Calculated properties

Au7 Li1 (I4/mmm); HSE06 hybrid DFT; lowest optical phonon at the zone centre (negative if imaginary) 48.70 cm⁻¹